DFT (r2SCAN) run on Ba2NiCuP2 (space group P-6m2) finished: interband contribution to ε2 at 3 eV = 5.1, interband contribution to ε2 at 5 eV = 6.5
DFT (r2SCAN) run on SrPdAgSn2 (space group I-4m2), recoil-free γ-ray resonance absorption by tin-119 finished: tin isomer shift referenced to SnO2 or CaSnO3 = 1.91 mm/s, Sn quadrupole splitting = -0.79 mm/s, EFG tensor eigenvalue Vzz for Sn = 9.52 ×10²¹ V/m², asymmetry parameter of the electric field gradient at Sn = 0.12
r²SCAN+rVV10 run on C14H16N2O2S4 (space group P21/c) finished: average volume of carbon atoms by Bader partitioning = 9.5 Å^3, average volume of hydrogen atoms by Bader partitioning = 5.7 Å^3, average volume of oxygen atoms by Bader partitioning = 17.9 Å^3, average volume of nitrogen atoms by Bader partitioning = 12.9 Å^3, average volume of sulfur atoms by Bader partitioning = 25.3 Å^3
r²SCAN+rVV10 run on RhTiTe4 (space group C2/m) finished: mean Bader effective charge QB of Rh = -0.15 e, mean Bader effective charge QB of Ti = 1.48 e, mean Bader effective charge QB of Te = -0.33 e
DFT (r2SCAN) run on PtSc6Se3S2 (space group C2/m) finished: density of states at the Fermi level = 0.52 per eV per atom
DFT (r2SCAN) run on Ca3Ta3VN8 (space group R-3m) finished: unscreened plasma frequency = 2.42 eV, Fermi-surface rms average of vF = 3.04 ×10⁵ m/s, resistivity–mean free path product (ρλ) = 30.8 ×10⁻¹⁶ Ω m², lowest plasma frequency ωp = 2.13 eV, maximum plasma energy ħω_p = 2.55 eV, ρλ product along the best axis = 27.2 ×10⁻¹⁶ Ω m²
DFT (r2SCAN) run on NdPt2Ge2 (space group P4/nmm) finished: C_abs/V of a small sphere in water (400–700 nm) = 20 μm²/μm³, C_abs/V of a small sphere in water (700–1350 nm) = 6.3 μm²/μm³
r²SCAN+rVV10 run on MnZrSe4 (space group C2/m) finished: atomic volume = 23.4 Å^3/atom
r²SCAN+rVV10 run on Ba6PdN2 (space group C2/m) finished: total magnetic moment per atom = 0.06 μB per atom
DFT (r2SCAN) run on Ti4Rh4Pt5 (space group I4/m) finished: distance between the nearest titanium and rhodium atoms = 2.57 angstrom, distance between the nearest titanium and platinum atoms = 2.67 angstrom
DFT (r2SCAN) run on La3Pd6Sn5 (space group Pmmn) finished: theoretical band gap with SOC = 0.00 eV
DFT (r2SCAN) run on Ca4N2Se (space group Cmcm) finished: hull distance = 42 meV/atom, atomization energy per atom = 4.24 eV per atom, crystallographic density Dx = 3.22 g cm⁻³